## homogeneous gas-phase protolytic reaction between PtF6 and CH3OH producing Pt(CH3O)F5 and HF
PBE0-D3(BJ)//ωB97X-D3(BJ) results
remark: the same calculation in ωB97M-V missed its lab check on transition metals' reaction enthalpies; a species has a lower, rearranged form; strong spin-orbit coupling is left out
ΔrH(298 K): -144.6 kJ/mol

## homogeneous gas-phase protolytic reaction between Ir(CH3O)2F4 and CH3OH producing Ir(CH3O)3F3 and HF
PW6B95-D3(BJ)//ωB97X-D3(BJ) results
remark: the same calculation in ωB97M-V missed its lab check on transition metals' reaction enthalpies; strong spin-orbit coupling is left out
ΔrH(298 K): -30.4 kJ/mol

## gas-phase protolysis YCp3 + HCOOH → Y(HCOO)Cp2 + CpH
PW6B95-D3(BJ)//ωB97X-D3(BJ) results
remark: the same calculation in ωB97M-V missed its lab check on transition metals' reaction enthalpies
ΔrH(298 K): -65.3 kJ/mol

## the gas-phase reaction MoCp2 + B(OH)(OSiH3)2 → MoH(OB(OSiH3)2)Cp2, second reactant: a molecular model of boron's hydroxyl; surface modeled: silica
PW6B95-D3(BJ)//ωB97X-D3(BJ) results
remark: not checked against measurements
ΔrH(298 K): -111.2 kJ/mol

## gas-phase protolysis Ti(CH3)2Cp2 + CH3OH → Ti(CH3O)(CH3)2Cp + CpH
ωB97M-V//ωB97X-D3(BJ) results
remark: this method missed its lab check on transition metals' reaction enthalpies
ΔrH(298 K): -5.6 kJ/mol
ΔG of reaction at 100 °C and 1 bar: -21.5 kJ/mol
ΔG of reaction at 200 °C and 1 bar: -25.1 kJ/mol
ΔG of reaction at 300 °C and 1 bar: -28.6 kJ/mol
ΔG of reaction at 400 °C and 1 bar: -32.0 kJ/mol

## homogeneous gas-phase protolytic reaction between MoO2I2 and H2O2 producing MoO2(OOH)I and HI
r²SCAN-D4//ωB97X-D3(BJ) results
remark: the same calculation in ωB97M-V missed its lab check on transition metals' reaction enthalpies
ΔrH(298 K): 5.5 kJ/mol

## the gas-phase protolysis NiCl2 + HN(CH3)2 → Ni(N(CH3)2)Cl + HCl
CCSD(T)//ωB97X-D3(BJ) results
remark: the same calculation in ωB97M-V missed its lab check on transition metals' reaction enthalpies; a large T1 diagnostic
ΔrH(298 K): 53.0 kJ/mol

## gas-phase protolysis Pt(MeCp)(CH3)2Cl + HCl → Pt(MeCp)(CH3)Cl2 + CH4
r²SCAN-D4//ωB97X-D3(BJ) results
remark: the same calculation in ωB97M-V missed its lab check on transition metals' reaction enthalpies
ΔrH(298 K): -57.8 kJ/mol

## gas-phase ligand-exchange reaction MoH(O)2I + SiH4 → MoH2(O)2 + SiH3I
PBE0-D3(BJ)//ωB97X-D3(BJ) results
remark: not checked against measurements
ΔrH(298 K): 73.7 kJ/mol

## gas-phase protolysis Co(EtCp)2 + HCl → Co(EtCp)Cl + EtCpH, EtCpH: 1-ethylcyclopentadiene
r²SCAN-D4//ωB97X-D3(BJ) results
remark: the same calculation in ωB97M-V missed its lab check on transition metals' reaction enthalpies
ΔrH(298 K): 45.3 kJ/mol

## gas-phase insertion reaction of SiF2 with Si(CH3)4 giving CH3Si(CH3)2SiF2CH3
CCSD(T)//ωB97X-D3(BJ) results
ΔrH(298 K): -131.5 kJ/mol

## gas-phase abstraction Al(CH3CH(CH3)O)(CH3)2 + Cl → Al(CH3CH(CH3)O)(CH2)(CH3) + HCl
CCSD(T)//ωB97X-D3(BJ) results
ΔrH(298 K): -15.7 kJ/mol